Calculations on TaTiHfN3 [I4mm] with r2SCAN+SOC yield an energy of formation of -1.61 eV/atom.

Calculations on InAl2N3 [Imm2] with r2SCAN yield a lowest optical phonon at the zone centre (negative if imaginary) of 169.1 cm⁻¹, a mean lattice thermal conductivity at 300 K of 83.92 W/(m K) and a mean lattice thermal conductivity at 300 K with a single isotope of each element of 84.34 W/(m K).

Calculations on Ni2YGeP [I4mm] with PET-OMat-S (machine-learned potential) (remark: without LO-TO splitting) yield a top optical phonon of 323 cm-1.

With HSE06, we obtain for LiAlS2 (lithium aluminum disulfide) [I-42d] a calculated band gap of 4.61 eV.

Calculations on InPdTiZr [P4mm] with HSE06 (remark: doubtful) yield a mean Fermi velocity of 3.676 10⁵ m/s.

With PET-OMat-S (machine-learned potential), we obtain for WZn3N4 [I-42m] a bulk modulus of 138 GPa.

Calculations on Mg2Pb2S3Se [R-3m] with DD-RSH-CAM+SOC yield a calculated smallest direct gap of 1.333 eV.

With rVV10, we obtain for Lu2BrClI4 [Pm] a shear modulus (Hill average) of 7.53 GPa, a Young's modulus (Hill average) of 19.67 GPa, a highest zone-centre vibration of the computed cell of 209.6 cm⁻¹, an energy of mixing from LuBrI2 and LuClI2 in the P21/m structure of 3.999 meV/atom and a Poisson's ratio (Hill average) of 0.306.

With HSE06, we obtain for SrCaY2Au4Zn4 [C2/m] (+2.4% biaxial strain in the (001) plane, other dimensions held) a calculated band gap of 0.00 eV.

With r2SCAN, we obtain for CoMn [Pm-3m] a density of states within about 0.4 eV of the Fermi level of 0.760 states/eV per atom, a spin polarisation near the Fermi level of 71.14 %, a highest zone-centre vibration of the computed cell of 319.4 cm⁻¹ and a largest spin moment on one atom of 3.076 μB.

With MACE-MPA-0 (machine-learned potential), we obtain for AgCuAl6 [P4/mmm] a bulk modulus of 85 GPa.

Calculations on GaLaTe2 [Pmc21] with PBEsol yield a calculated band gap of 0.61 eV.

With r2SCAN, we obtain for Al2NbHf3 [P-3m1] a density of states within about 0.2 eV of the Fermi level of 0.843 states/eV per atom, a Drude plasma energy (mean over directions) of 3.132 eV, a Drude plasma energy (in the basal plane) of 2.858 eV, a Drude plasma energy (along c) of 3.617 eV, a resistivity times mean free path, ρλ (mean over directions) of 14.98 10⁻¹⁶ Ω m² and a resistivity times mean free path, ρλ (in the basal plane) of 17.33 10⁻¹⁶ Ω m².

Calculations on ScGaAl2N4 [P3m1] with r2SCAN0 yield a calculated smallest direct gap of 5.334 eV.

With SevenNet-l3i5 (machine-learned potential), we obtain for Ni6YP4 [P-6m2] a shear modulus (Hill average) of 51.60 GPa, a Young's modulus (Hill average) of 141.9 GPa, an elastic constant C11 of 272.0 GPa, an elastic constant C12 of 164.0 GPa, an elastic constant C13 of 144.1 GPa and an elastic constant C33 of 261.1 GPa.

With r2SCAN+D3(BJ)-ATM+SOC, we obtain for PtSSe [C2/m] (+2.4% biaxial strain in the (100) plane) an energy relative to the unstrained cell of 14.81 meV/atom and a mean in-plane stress, positive in tension of 4.500 GPa.